First-principles data

* WC (P-6m2), N migration by the interstitial mechanism, at rest N takes a site of C and pushes that atom out: r2SCAN+rVV10 on rescaled r2SCAN geometries (remark: not checked against measurements; a lower path may have been missed) E_m (3D diffusion, without ZPE) 2.49 eV, energy barrier to diffusion in 3D with zero-point vibrational energy from r2SCAN 2.42 eV
* amorphous In-Ga-Zn oxide (In:Ga:Zn = 1:1:4), O atom (bonded to 2 In and 2 Zn; 3.98 Å from the defect) at an O vacancy (charge +2; the missing O was bonded to 1 In, 1 Ga and 2 Zn; nearest metals Zn at 2.1 Å, Zn at 2.3 Å, Ga at 2.3 Å, In at 2.6 Å and Ga at 2.9 Å): DFT-r2SCAN (remark: not checked against measurements; a learned potential made the glass; without the cell's charged background, about 0.2 eV higher per unit of positive charge; with the core hole its sign may differ) initial-state O 1s binding energy relative to the average for oxygen in the defect-free film 0.41 eV, initial-state oxygen 1s core-electron binding energy minus that of the same atom without the defect 0.14 eV
* amorphous InGaZnO_x (In/Ga/Zn molar ratio 10/1/1), O atom (bonded to 3 In and 1 Zn; 2.86 Å from the defect) at an O vacancy with one H 3.6 Å away (charge -1; as H on metal; the missing O was bonded to 3 In and 1 Zn; the metals nearest to the vacant site are In at 1.7 Å, In at 2.0 Å, In at 2.3 Å, In at 3.5 Å and In at 3.9 Å): DFT-r2SCAN (remark: such values missed their lab check; a learned potential made the glass; it may ionize in a larger cell; metals trap two of the electrons, and in HSE06 such forms are almost never as stable as charge +1) ¹⁷O QCC (C_Q) 2.14 MHz, quadrupole asymmetry parameter η 0.89
* scission of surface-bound Pt(CH3)(CO)2 into surface-bound Pt(CH3)(CO) and CO on Pt(111): rev-vdW-DF2 (remark: this method missed its lab check; a ligand is bound by another atom than usual) E_a from the adsorbed reactant 0.12 eV
* amorphous In-Ga-Zn oxide (In:Ga:Zn = 2:1:3), O atom (bonded to 1 In and 3 Zn; 3.21 Å from the defect) at an O vacancy holding one H (charge -1; as H on metal; the missing O was bonded to 1 In and 3 Zn; nearest metals In at 1.6 Å, Zn at 2.0 Å, Zn at 2.0 Å, Zn at 2.2 Å and Zn at 3.1 Å): HSE06 on r2SCAN geometries (remark: such values missed their lab check; a learned potential made the glass; it may ionize in a larger cell; metals trap two of the electrons, and in HSE06 such forms are almost never as stable as charge +1) ¹⁷O QCC (C_Q) 2.73 MHz
* a shorted capacitor of polar (Pca21) HfO2 (001) between Mo(110) electrodes, 8 cation planes thick, bcc Mo strained to fit the film, abrupt single-domain model, polarization counted from cubic fluorite, with 1/2 O added and 1/2 H added for each outermost cation at its top interface, at the top electrode: TASK on r2SCAN+rVV10 geometries (remark: the same calculation in r2SCAN+rVV10 missed its lab check; includes any change in the interface's bonding) change in electron Schottky barrier height on polarization reversal (P away from minus toward the electrode) 0.31 eV
* an extra Ge atom in amorphous ZrO2, charge +3, Fermi level at mid-gap, mean over cells' lowest sites: r2SCAN+rVV10 on r2SCAN geometries (remark: not checked against measurements; a learned potential made the glass; charge or spin leaves the guest in some cells) incorporation energy with respect to bulk Ge 0.55 eV, solution energy relative to a free Ge atom -3.51 eV
* hydroxylated alpha-Al2O3 (0001) carrying 15.3 × 10¹⁴ bridging OH/cm², band of the Al-O stretch of OH bonded to two Al (mixed with the bend of OH bonded to two Al; the lower in wavenumber of 2 such; one mode per cell) at the reacting site after the step O-H* + Hf(MeCp)2Me(OMe) → O-Hf(MeCp)2(OMe)* + CH4, 1.4 nm² supercell: rev-vdW-DF2 (remark: such values missed their lab check in r2SCAN+rVV10; the product may have lower forms; less sure, as it couples to atoms that were held) wave number (harmonic) 616 cm-1
* the aqueous cleavage of the Si-C bond of Si(OSiH3)(OH)2-CH3 (a cluster model of a low-k organosilicate) by water (helped by ethylenediamine), 3 further explicit waters, etchant at 1 mol/L, associative path: ωB97M-V/C-PCM//B3LYP-D4 (remark: this method missed its lab check) relative Gibbs energy of the pre-reactive complex (25 °C, separated reactants as zero) 7.7 kJ mol⁻¹, ΔG at 25 °C from the separated reactants to the first transition state (Si–O bond formation with hydrogen transfer) 64.2 kJ mol⁻¹, ΔG_IM relative to the sum of the isolated reactants (adduct intermediate, T = 25 °C) 50.6 kJ mol⁻¹, ΔG of TS2 vs. separated reactants (Si–C cleavage + H transfer, 25 °C) 148.0 kJ mol⁻¹, Gibbs free energy of the product complex relative to the separated reactants at 25 °C -79.8 kJ mol⁻¹
* reaction H2O2 + Ge(GeH3)2(OGeH3)2 → H2O + Ge(GeH3)(OGeH3)3 in aqueous solution, pure water as a continuum only, non-dissociated solutes at 1 mol/L: LC-ωPBE-D3(BJ)/SMD//B3LYP-D4 (remark: checked against only a few measurements) change in Gibbs energy on reaction at 25 °C -377.8 kJ mol⁻¹
* 4H-SiC (P63mc), interstitial Rh, 4H polytype, charge 0, spin 1/2, about C1 symmetry, nucleus: Si with 4 C at 1.85 to 2.03 Å and 1 Rh at 2.26 Å, 1.97 Å from the atom with the most spin: r2SCAN on HSE06 geometries (remark: the isotropic part lacks core polarization) ²⁹Si isotropic hyperfine coupling constant 19.2 MHz, A_dip(²⁹Si) (A∥ = A_iso + 2A_dip) 0.65 MHz
* amorphous In-Ga-Zn oxide (In:Ga:Zn = 5:1:6), O atom (bonded to 3 In and 1 Zn; 3.84 Å from the defect) at interstitial H (charge -1; as a hydroxyl; nearest metals Zn at 2.4 Å, Zn at 2.4 Å, Zn at 2.4 Å, Ga at 2.6 Å and In at 2.7 Å): LAK on r2SCAN geometries (remark: such values missed their lab check; a learned potential made the glass; it may ionize in a larger cell; metals trap two of the electrons, and in HSE06 such forms are almost never as stable as charge +1; includes a lasting rearrangement of the glass; the sign means little, as η is near 1) ¹⁷O QCC (C_Q) 1.96 MHz
* V (vanadium metal) (Im-3m, cubic), B at a vacancy trap site, B at a site neighboring 14 V: DFT-r2SCAN (remark: run without spin, though r2SCAN would give the crystal moments) shortest B-V interatomic distance 2.51 angstrom, B offset from the closest perfect-lattice V position (a vacancy) 0.00 angstrom
* borosilicate glass with four B to 15 Si (modelled as Si30B8O72), reaction Si-O + HCl → Si-Cl + H-O of one molecule with one Si-O bond, at one 1.62 Å bond picked as typical, with the attacked Si bonded to 4 O, and the leaving O to 2 Si at an angle of 130° to the bond: r2SCAN on r2SCAN+rVV10 geometries (remark: barely checked against measurements; the glass is a bond-switching model; probably about 0.2 eV too low, to judge by coupled cluster on molecules; the highest of 2 saddles) transition-state energy relative to the gas-phase molecule and pristine glass 1.83 eV, E_a (from the molecule's lowest state next to the bond) 0.91 eV
* amorphous Ga2O3, O atom (bonded to 3 Ga; 2.89 Å from the defect) at an O vacancy (charge +2; the missing O was bonded to 3 Ga; nearest metals Ga at 1.8 Å, Ga at 2.5 Å, Ga at 2.5 Å, Ga at 2.5 Å and Ga at 3.1 Å): DFT-r2SCAN (remark: not checked against measurements; a learned potential made the glass; includes a lasting rearrangement of the glass; without the cell's charged background, about 0.2 eV higher per unit of positive charge; with the core hole its sign may differ) initial-state O 1s binding energy relative to the average for oxygen in the defect-free film 0.66 eV, initial-state oxygen 1s core-electron binding energy minus that of the same atom without the defect 0.05 eV
* ZB indium monophosphide, oxygen-silicon pair (OP–SiIn), Cs-symmetric defect, net charge +2: HSE06 at r2SCAN's lattice (remark: the defect has a further local mode, which wasn't calculated) Si–O bond length at the defect (64-site supercell, single k-point) 1.617 angstrom
* the reaction Ir(CH2CHCHCH2)(Cp)* + O* → Ir(CH2CHCHCH)(Cp)* + OH* on Ir(100): rev-vdW-DF2 (remark: this method puts whole depositions too far uphill) ΔE_r (each adsorbed species calculated separately) -3.79 eV
* OH adlayer on Al-terminated D0_23 ZrAl3(110), 1.47 nm² surface supercell: optB88-vdW//rev-vdW-DF2 (remark: not checked against measurements; lies above a mixture of thinner and denser layers in rev-vdW-DF2) average formation energy per adsorbate with respect to H2O and H2 gases, 4.1 adsorbates/nm² -1.60 eV
* zinc-blende gallium monoarsenide (F-43m, cubic), tellurium-vacancy pair (TeAs–VGa), charge state 0, S = 1, approximately C_3v symmetry: DFT-HSE06 (remark: the ground state is unsure; probably depends on the cell's size) total arsenic spin population 1.73 electrons, total gallium spin population 0.25 electrons, total tellurium spin population 0.02 electrons
* bare (111) facet of bixbyite-structured Y2O3, reaction YCl3* + TMEDA(g) → YCl3(TMEDA)* (TMEDA = tetramethylethylenediamine) at a top Y atom (originally bonded to 5 O), surface unit cell of 1.94 nm²: r2SCAN+rVV10 (remark: not checked against measurements; a state may be metastable) reaction energy of ligand uptake -0.77 eV
* Cr(C2HO4)(H2O)4²⁺ (aq), octahedral, quartet, ligand bound by 2 carboxyl O, protonated at carboxyl O; ligand, in any protonation state: oxalate: B3LYP-D4/C-PCM with 12 explicit outer waters mean Cr–O_carboxyl distance 1.996 angstrom, Cr–water bond distance (avg.) 1.994 angstrom, number of H-bonds donated to outer-shell waters 9, total number of HBs accepted from the outer solvating waters 2
* surface reaction AlH3I* → AlH2I* + H* over η2-CuAl(001) (Al/Cu termination, b < c < a setting): r2SCAN+rVV10//rev-vdW-DF2 (remark: this method puts whole depositions too far uphill) ΔE_r (each adsorbed species calculated separately) 0.34 eV
* Fe/Zr(0001) (single adatom): r2SCAN+rVV10 (remark: this method missed its lab check on metal adatoms; the adatom is metastable, as it's lower once it enters or rearranges the surface; functionals disagree on its spin; the slab's magnetism may be an artefact) adatom adsorption energy, E_ads = E(slab+atom) − E(slab) − E(atom) -3.824 eV
* CH2-bridged OSG (SiCOH) with CH2 at 25% of the bridging sites (modeled as Si32C16O48H32), reaction Si-O + CH3OH → Si-OCH3 + H-O of one molecule with one Si-O bond, for one representative 1.62 Å Si–O bond, attacked Si coordinated by 3 O and 1 C, leaving O by 2 Si, Si–O–Si angle 133°: transition-state theory on r2SCAN+rVV10 (remark: not checked against measurements; the glass is a bond-switching model; may be several orders of magnitude too high; the highest of 2 saddles; no tunnelling or back reaction) decadic logarithm of the rate coefficient in s⁻¹ for a molecule in the site neighbouring the bond at 25 °C -31.5, log10 per-bond rate (s⁻¹, equilibrated with 1 bar of gas, 25 °C) -31.5